Simulation summary

Within r²SCAN, Y₃Ag₂Al₃ (Cmcm) is found to have a colour CIELAB (L*) of 77, a colour CIELAB (a*) of -1, a colour CIELAB (b*) of 13 and a colour CIELAB (C*) of 13.
Rb₂K₃BaBr₆ (C2/m) was studied in r²SCAN+rVV10, where its mean Bader basin volume (Rb) equals 29.6 Å³, its mean Bader basin volume (K) equals 22.3 Å³, its mean Bader basin volume (Ba) equals 34.9 Å³ and its mean Bader basin volume (Br) equals 47.5 Å³.